Calculated properties

| Compound | Space group | System | Theory | Remark | Result |
|---|---|---|---|---|---|
| rhombohedral GaInO4Zn | R3m | V_O, ordered model, O site with 1 Ga and 3 Zn nearest neighbors, neutral defect density 1e20 cm⁻³, at 300 K in the relaxation time approximation | r2SCAN + T-matrix and Boltzmann transport | this method missed its lab check; the real, disordered material conducts heat much less well; a lower structure may have been missed; this charge state may not be the stable one | MFP below which phonons contribute 50% of the lattice thermal conductivity 200 nm |
| splitting of Si(CH3)2(OH)–OSiH3 (a cluster mimicking low-k organosilica) at the Si–O bond by H2PO4⁻ under aqueous conditions | - | 3 additional explicit H₂O, etchant at 1 mol L⁻¹, associative reaction path | ωB97M-V/SMD//B3LYP-D4 | this method missed its lab check | Δ‡G at 25 °C (greatest increase from the reactants or any preceding local minimum) 98.8 kJ/mol; log10 of the Eyring rate constant per bond (s⁻¹) at 25 °C and 1 M etchant -4.5; log10 of the bimolecular Eyring rate constant per bond (L mol⁻¹ s⁻¹, 25 °C, dilute limit) -4.5 |
| Nb-substituted Ir(100) (one host atom replaced in the top layer) | - | - | RPBE on rescaled rev-vdW-DF2 geometries | the same calculation in rev-vdW-DF2 missed its lab check on pure metals; the real surface reconstructs, unlike this one | Nb-for-Ir substitution energy vs. solid niobium and iridium -1.55 eV; energy change on moving the impurity to this site from an equivalent site 3.8 Å below the surface 0.17 eV |
| the reaction cyclo[CCHCHCHCH]* → CHCHCHCHC* on Al/Cu-terminated θ-CuAl2(101) | - | - | RPBE//rev-vdW-DF2 | not checked against measurements | reaction energy for separately adsorbed reactants and products 0.95 eV |
| the reaction Al(CH3)3* → Al(CH3)2* + CH3* on Mo(110) precovered with 2.9 (CH3)3CN per nm² | - | 1.75 nm² cell | optB88-vdW//rev-vdW-DF2 | the same calculation in rev-vdW-DF2 missed its lab check on clean surfaces' barriers; an adsorbed state may be short-lived | forward barrier E_a,fwd, referenced to the adsorbed reactant 0.15 eV |
| amorphous mixed oxide of indium, gallium and zinc in the atomic proportions 1:4:1 | - | O atom (bonded to 2 In and 1 Ga; 3.67 Å from the defect) at interstitial H (charge -1; as a hydroxyl; nearest metals Ga at 2.5 Å, Ga at 2.7 Å, In at 2.7 Å, In at 2.7 Å and Zn at 2.8 Å) | HSE06 on r2SCAN geometries | such values missed their lab check; a learned potential made the glass; metals trap two of the electrons, and in HSE06 such forms are almost never as stable as charge +1; includes a lasting rearrangement of the glass | ¹⁷O NMR quadrupolar coupling parameter C_Q 4.31 MHz |
| the reaction Rh(hfac)(CO)2(g) + 5/4 HCHO(g) → Rh(s) + 2 CF3CHO(g) + 1/2 C2H2(g) + 13/4 CO(g) + 1/4 H2(g) | - | hfac: hexafluoroacetylacetonate | r2SCAN+rVV10//rev-vdW-DF2 | this method missed its lab check, putting depositions too far uphill | reaction energy (electronic) 4.10 eV; Δ_rG at 200 °C, p_i = 1 bar for every gas 0.86 eV; Δ_rG at 300 °C, p_i = 1 bar for every gas 0.25 eV; Δ_rG at 400 °C, p_i = 1 bar for every gas -0.35 eV |
| monoclinic HfO2 | - | substitutional zirconium impurity at the hafnium site paired with a substitutional titanium impurity at the hafnium site, charge +1, spin 1/2, about C1 symmetry, nucleus: O with 3 Hf at 2.15 to 2.24 Å and 1 Ti at 2.24 Å, 2.83 Å from the atom with the most spin | DFT-HSE06 | - | principal component of A(¹⁷O) with the smallest absolute value -0.07 MHz; intermediate-magnitude principal value of the ¹⁷O hyperfine tensor -0.12 MHz; largest-magnitude principal value of the ¹⁷O hyperfine tensor -10.2 MHz; core spin-polarisation contribution to A_iso(¹⁷O) 2.58 MHz |
| Al-terminated γ-TiAl(110) with one Al atom replaced by Rh at a depth of 2.7 Å | - | orientation given in four-atom-cell notation | r2SCAN+rVV10 on rescaled rev-vdW-DF2 geometries | the same calculation in rev-vdW-DF2 missed its lab check on pure metals; the slab may have a lower magnetic state | Rh-for-Al substitution energy vs. solid rhodium and aluminum -0.60 eV; energy change on moving the impurity to this site from an equivalent site 5.5 Å below the surface -0.09 eV |
| rutile SnO2 | P42/mnm | Co on Sn's site, charge 0, spin 1/2, about D2h symmetry, nucleus: O with 1 Co at 1.93 Å and 2 Sn at 2.08 to 2.09 Å, 1.93 Å from the atom with the most spin, mean of 4 alike | PBEsol on HSE06 geometries | - | Fermi contact hyperfine coupling a_iso of ¹⁷O -1.49 MHz; axial component of the ¹⁷O hyperfine tensor, (A∥ − A_iso)/2 4.58 MHz; electric quadrupole interaction constant eQV_zz/h of O-17 7.52 MHz; net spin within the atom's Voronoi cell 0.020 electrons |
| Zr at the coincidence interface of Cu(111) with C-terminated 3C-SiC(-1-1-1) | - | one solute atom per 0.72 nm², matched at 13:9 surface cells, rotated by 13.9°, SiC strained by -1.4% and -1.4% | RPBE | not checked against measurements; an idealized interface, with no sites tried inside the SiC | ΔE_seg for the most stable segregation site, bulk Cu substitutional reference (negative = attractive) -1.95 eV |
| surface decomposition of SiH2I* to SiH2* + I* on the Si termination of Mo5Si3(110) | - | - | optB88-vdW//rev-vdW-DF2 | the same calculation in rev-vdW-DF2 missed its lab check | forward barrier E_a,fwd, referenced to the adsorbed reactant 0.44 eV |
| zinc blende GeSi | F-43m | substitutional iron impurity at the silicon site, an ordered alloy, charge -2, spin 2, about Td symmetry, nucleus: Ge with 4 Si at 2.39 to 2.40 Å, 9.92 Å from the atom with the most spin, mean of 12 alike | DFT-HSE06 | - | net spin within the atom's Voronoi cell 0.001 electrons; PAW-sphere s spin population of the atom -0.001 electrons; p-orbital spin population in the atom's PAW sphere 0.003 electrons |
| gaseous CoH(CO)2 | - | name: dicarbonylhydridocobalt | binary-encounter-Bethe (BEB) theory on G0W0 levels//ωB97X-D3(BJ) | not checked against measurements | peak electron-impact total ionization cross section (TICS) 10.3 Å²; incident electron energy at maximum ionization cross section 100 eV |
| α-cristobalite SiO2(101) with 4.9 single silanols per nm² | - | band of the antisymmetric Al-Cl stretch of Cl bonded to Al (mixed with the Al-O stretch of OH bonded to Al and Si; one mode per cell) at the reacting site after the step O-SiMe3* + AlCl3 → O-AlCl2* + SiMe3Cl (earlier: SiMe3(NMe2) binds at O-H and loses NMe2 as HNMe2), 1.6 nm² cell | DFT-PBEsol | not checked against measurements; the product may have lower forms; less sure, as it couples to atoms that were held | infrared band strength per cell for out-of-plane polarisation 0.2 km/mol |
| aqueous cleavage of the Si-O bond of Si(SiH3)3-OH (a cluster model of silicon) by OH⁻ | - | 3 additional explicit H₂O, etchant at 1 mol L⁻¹, associative reaction path | PBE0-D3(BJ)/SMD//B3LYP-D4 | this method missed its lab check | complexation free energy at 25 °C (reactant complex minus separated reactants) -19.9 kJ/mol; relative Gibbs energy of TS1 (Si-O bond forming and H transfer, 25 °C, separated reactants taken as zero) 38.0 kJ/mol; Gibbs free energy change for forming the intermediate adduct from the separated reactants at 25 °C 17.5 kJ/mol; ΔG of TS2 vs. separated reactants (Si–O cleavage, 25 °C) 40.7 kJ/mol; free energy of the product complex with respect to the isolated reactants at 25 °C -16.5 kJ/mol |
| trivalent Ge center back-bonded to two Ge atoms and one O atom near the Ge(001)/Al2O3 interface | - | 0.3 Å into the Ge from interface 2, the lower (001) face of Ge against Al2O3, total charge 0, reaction: Ge-H + H′2 → Ge-H′ + HH′ | r2SCAN + harmonic transition-state theory | one path at one site in one model; more than one step, with one saddle converged; only H's modes are counted; no tunnelling; not checked against measurements | forward-rate isotope ratio, H over D, at T = 125 °C 2.7; forward-rate isotope ratio, H over D, at T = 400 °C 2.3; reverse H/D kinetic isotope effect at 125 °C 2.7; reverse H/D kinetic isotope effect at 400 °C 2.3 |
| single Pb atom on suspended single-layer 1T-SnS2 with one V_S in the top face | - | - | rev-vdW-DF2 on r2SCAN+rVV10 geometries | not checked against measurements | energy barrier for penetration through the sheet from above, measured from the landing site 1.57 eV; penetration barrier from below, relative to the landing site 1.65 eV |
| clean AlN(10-10) | - | I atom (bonded to Si) of intact adsorbed SiH2I2, coverage 1.08 × 10¹⁴ cm⁻² | r2SCAN+rVV10 | at best metastable, as a reacted form is lower | I–Si bond length 2.49 angstrom; z coordinate relative to the highest non-hydrogen atom of the slab without adsorbate 3.1 angstrom |
| the reaction SiH3N(CH3)2* → SiH2N(CH3)2* + H* on Si-terminated Mo3Si(110) precovered with 16.3 O per nm² | - | 1.35 nm² cell | rev-vdW-DF2 | this method missed its lab check on clean surfaces' barriers; the surface itself rearranges; the layer rearranges into a lower form than its reference; it may split as it lands; counts from the reactant's rearranged layer; the top may be too high, as its layer is in a higher form than the reactant's; the search may have missed a lower arrangement of the layer; may include a further rebuilding of the surface | forward barrier E_a,fwd, referenced to the adsorbed reactant 1.34 eV |
| (Ca, Ti) co-doped layered hexagonal AlN with 16.7% Ca and 16.7% Ti on the cation sites, layers held flat | - | pinned to the wurtzite polymorph's (0001) surface mesh, biaxial in-plane strain of -2%, cation disorder from a single Al32Ca8Ti8N48 SQS | DFT (LDA) | not checked against measurements | a lattice parameter 3.164 angstrom; cell length c 4.535 angstrom |
| single Br atom inserted into amorphous Ti42Si8N50 | - | zero-point energy omitted, average of the model structures | RPBE on rescaled r2SCAN geometries | not checked against measurements; an unconverged hop may be higher; leaves out a cell with no converged saddle; for H in metallic glasses such barriers are mostly above the measured ones; a learned potential made the glass | permeation activation energy E_P per atom with respect to Br2 gas 4.10 eV |
| the gas-phase oxidative addition Pt(CH2CHCH2)2 + CH3OH → PtH(CH2CHCH2)2(CH3O) | - | - | ωB97X-D3(BJ) | - | Pt Hirshfeld charge (first reactant) 0.27 e; second reactant's reacting O–H bond length 0.96 angstrom; O-H Mayer BO (reacting bond, reactant 2) 0.98; oxygen partial charge in reactant 2 (Hirshfeld scheme) -0.26 e |
| elementary step SiICH3* → SiCH3* + I* on the Si-terminated ZrSi2(021) surface, axes c < a < b | - | - | harmonic transition-state theory on rev-vdW-DF2 | this method missed its lab check on barriers | decadic logarithm of the forward rate coefficient in s⁻¹ at 200 °C 11.6; decadic logarithm of the forward rate coefficient in s⁻¹ at 300 °C 11.8; decadic logarithm of the forward rate coefficient in s⁻¹ at 400 °C 11.9; log₁₀(k_−1/s⁻¹), reverse step, per site with θ = 1 for each reacting adsorbate, T = 300 °C 3.5 |
| amorphous InGaZnO4 capped with amorphous Al2O3 | - | O vacancy with added F (charge +1; 6.0 Å into the amorphous InGaZnO4 from the interface; nearest its centre are F at 0.0 Å, Zn at 2.0 Å and In at 2.1 Å) in a stack | PBEsol on HSE06 geometries | atoms' shifts narrowly missed their lab check; one small model of the interface; includes a wider rearrangement of the stack | initial-state contribution to the defect-induced O 1s binding-energy shift of an atom 2.6 Å from the defect's center 0.42 eV; initial-state contribution to the defect-induced O 1s binding-energy shift of an atom 2.7 Å from the defect's center 0.42 eV; initial-state ΔBE(O 1s) due to the defect (avg. of 2 atoms, 2.9 Å from defect center) 0.21 eV; initial-state contribution to the defect-induced Ga 2p binding-energy shift of an atom 3.4 Å from the defect's center 0.15 eV; defect-induced ΔE_B(O 1s) (initial state, one atom 3.5 Å from the defect center, lower of 2 distinct values there) 0.09 eV; defect-induced O 1s XPS binding energy shift in the initial-state approximation for the one atom of the higher-valued of 2 types located 3.5 Å from the center of the defect 0.19 eV |
| tetragonal MoSi2 | I4/mmm | Co solute, Δμ_i ≤ 0 and vacancy E_f ≥ 0 as the only bounds on the rich limits, no limits from other compounds | PBEsol on r2SCAN geometries | not checked against measurements; may not be converged with the cell's size; this route is in doubt | Mo-rich equilibrium activation enthalpy of interstitial diffusion, with its most stable site as the zero of energy 3.98 eV; Si-rich equilibrium activation enthalpy of interstitial diffusion, with its most stable site as the zero of energy 5.40 eV |
| Hf0.5Zr0.5O2 (polar orthorhombic Pca2₁) doped with Sr on 3.12% of the cation sublattice and charge-balanced by vacancies on 1.56% of O sites | - | biaxially strained (-2%) (001) film, single Zr16Hf15SrO63 SQS, coherent polarization reversal, O-crossing path through Pbcm (cation planes traversed) | r2SCAN+rVV10 | not checked against measurements | polarization switching barrier 129.4 meV per formula unit; E_reversed − E_initial (dopants fixed in place) 0.7 meV per formula unit; ferroelectric polarization P_s along c, half of the total reversal 2P_s 63.6 μC cm⁻² |
| Mo2/H-Si(111), with one H on every top Si atom | - | lowest-energy configuration found, surface reaction allowed | HSE06+D3(BJ)//r2SCAN+rVV10 | the same calculation in r2SCAN+rVV10 missed its lab check; it reacts with the surface, and a lower structure may well be missing | energy gain per atom on clustering of isolated adatoms (positive if clustering is favorable) 0.55 eV |
| YF3 (010) with one YF3 unit added | - | reaction YCl2* + F* + HCl(g) → YCl3* + HF(g) at the added Y atom (originally bonded to 6 F), 1.66 nm² surface cell | r2SCAN+rVV10 | not checked against measurements; a state may be metastable | ΔE_uptake of the ligand 0.26 eV |
| orthorhombic Al3Ni | Pnma | cementite-type structure, axes c < a < b, in tension along [100], other stresses relaxed | DFT-r2SCAN | - | lateral strain normal to both the tensile axis and [010] at 15% elongation -4.9 % |
| gas-phase dissociation Hf(NMe2)3⁺ → Hf(NMe2)2 + NMe2⁺ (rearranged) | - | - | ωB97M-V//ωB97X-D3(BJ) | not checked against measurements | E_diss at 0 K 4.16 eV |
| In-Ga-O in the amorphous phase (In:Ga at. ratio 1:5) | - | Ga atom (bonded to 5 O; 3.43 Å from the defect) at an O vacancy holding one H (charge +1; as H on metal; the missing O was bonded to 3 Ga; nearest metals Ga at 1.7 Å, Ga at 2.1 Å, Ga at 2.2 Å, Ga at 3.4 Å and Ga at 3.6 Å) | HSE06 on r2SCAN geometries | such values missed their lab check; a learned potential made the glass; the structure isn't a minimum in HSE06; the sign means little, as η is near 1 | nuclear quadrupole coupling constant C_Q of ⁷¹Ga -19.1 MHz |